substitutionally Ce-doped Zn2SnO4 (P4122) (6.25% of Zn sites, 1.5×10²¹ cm⁻³), neutral dopant in a periodic supercell, site coordinated by 4 O, undoped r2SCAN lattice parameters, site symmetry 2, without SOC by TASK on r²SCAN geometries (remark: not checked against measurements) => shift on doping of the fourth-lowest level into which the valence band edge splits (minority spin) 0.000 eV, spectral weight of the fourth-lowest level into which the valence band edge splits (minority spin) 41 %